DFT results

Within r2SCAN, InAuCuTi in F-43m is found to have an average Bader volume of Ti of 11.0 Å^3, an average Bader volume of Cu of 15.6 Å^3, an average Bader volume of Au of 22.8 Å^3 and an average Bader volume of In of 17.1 Å^3.

AlCuNa2P2 in Ibam was studied in r2SCAN, where its average Bader volume of Na equals 9.6 Å^3, its average Bader volume of Cu equals 14.2 Å^3, its average Bader volume of Al equals 5.7 Å^3 and its average Bader volume of P equals 34.4 Å^3.

Within r2SCAN, AuCo3Sc4 in P4/mmm is found to have an average Bader volume of Sc of 10.9 Å^3, an average Bader volume of Co of 20.9 Å^3 and an average Bader volume of Au of 26.1 Å^3.

Within r2SCAN, Pd15MnMg4 in P4/mmm is found to have an average Bader volume of Mg of 5.4 Å^3, an average Bader volume of Mn of 10.8 Å^3 and an average Bader volume of Pd of 18.0 Å^3.

ZrPuK2S4 in P2/m was studied in r2SCAN, where its average Bader volume of K equals 20.8 Å^3, its average Bader volume of Pu equals 20.9 Å^3, its average Bader volume of Zr equals 14.0 Å^3 and its average Bader volume of S equals 30.9 Å^3.

CdHgTe2 in Pnma was studied in r2SCAN+rVV10, where its average Bader volume of Hg equals 31.4 Å^3, its average Bader volume of Cd equals 25.7 Å^3 and its average Bader volume of Te equals 44.2 Å^3.

CuScSi in P6_3mc was studied in r2SCAN, where its average Bader volume of Sc equals 10.7 Å^3, its average Bader volume of Cu equals 15.7 Å^3 and its average Bader volume of Si equals 20.5 Å^3.

Mo7Nb9 in Pm-3m was studied in r2SCAN, where its average Bader volume of Nb equals 15.5 Å^3 and its average Bader volume of Mo equals 18.5 Å^3.

La2Pt4InGa3 in P-4m2 was studied in r2SCAN, where its average Bader volume of La equals 21.4 Å^3, its average Bader volume of Pt equals 24.6 Å^3, its average Bader volume of In equals 18.2 Å^3 and its average Bader volume of Ga equals 14.4 Å^3.

Within r2SCAN, Cu2LaAs2O4Te2 in C2/m is found to have an average Bader volume of La of 18.1 Å^3, an average Bader volume of Cu of 14.9 Å^3, an average Bader volume of As of 18.7 Å^3, an average Bader volume of O of 15.0 Å^3 and an average Bader volume of Te of 34.2 Å^3.

Within r2SCAN, AuPd2W in P4/mmm is found to have an average Bader volume of W of 14.2 Å^3, an average Bader volume of Pd of 15.3 Å^3 and an average Bader volume of Au of 17.7 Å^3.

Within r2SCAN, Au5Pd6Y in Cmmm is found to have an average Bader volume of Y of 12.9 Å^3, an average Bader volume of Pd of 16.2 Å^3 and an average Bader volume of Au of 18.2 Å^3.

SnCs2Po3 in C2/m was studied in r2SCAN+rVV10, where its average Bader volume of Cs equals 42.5 Å^3, its average Bader volume of Sn equals 29.2 Å^3 and its average Bader volume of Po equals 57.9 Å^3.

Within r2SCAN, Co4Sr3Ge4 in I-43m is found to have an average Bader volume of Sr of 18.3 Å^3, an average Bader volume of Co of 15.0 Å^3 and an average Bader volume of Ge of 23.9 Å^3.

Within r2SCAN, Ga7Ag5Ca in Imm2 is found to have an average Bader volume of Ca of 14.8 Å^3, an average Bader volume of Ag of 19.0 Å^3 and an average Bader volume of Ga of 18.1 Å^3.

RhRuO4 in I41md was studied in r2SCAN, where its average Bader volume of Rh equals 10.9 Å^3, its average Bader volume of Ru equals 10.4 Å^3 and its average Bader volume of O equals 10.3 Å^3.

Within r2SCAN, Au3Y in Pmmn is found to have an average Bader volume of Y of 13.8 Å^3 and an average Bader volume of Au of 21.8 Å^3.

Within r2SCAN, Pt4Fe3Mo in Pmma is found to have an average Bader volume of Mo of 12.8 Å^3, an average Bader volume of Fe of 10.2 Å^3 and an average Bader volume of Pt of 17.7 Å^3.

ScB3H12 in Fm-3c was studied in r2SCAN, where its average Bader volume of Sc equals 9.4 Å^3, its average Bader volume of B equals 3.2 Å^3 and its average Bader volume of H equals 8.7 Å^3.

Within r2SCAN, GaAuSi in C2/m is found to have an average Bader volume of Au of 24.1 Å^3, an average Bader volume of Ga of 14.8 Å^3 and an average Bader volume of Si of 15.6 Å^3.

Within r2SCAN, ZnPdIrHf in F-43m is found to have an average Bader volume of Hf of 12.1 Å^3, an average Bader volume of Ir of 21.7 Å^3, an average Bader volume of Pd of 17.5 Å^3 and an average Bader volume of Zn of 11.7 Å^3.

BiMnB2O6 in P-1 was studied in r2SCAN+U, where its average Bader volume of Bi equals 17.1 Å^3, its average Bader volume of Mn equals 7.9 Å^3, its average Bader volume of B equals 1.6 Å^3 and its average Bader volume of O equals 13.4 Å^3.

delta-tantalum nitride was studied in r2SCAN, where its average Bader volume of Ta equals 10.9 Å^3 and its average Bader volume of N equals 10.3 Å^3.

C14H20O2 in P-1 was studied in r2SCAN+rVV10, where its average Bader volume of C equals 9.2 Å^3, its average Bader volume of H equals 6.6 Å^3 and its average Bader volume of O equals 17.4 Å^3.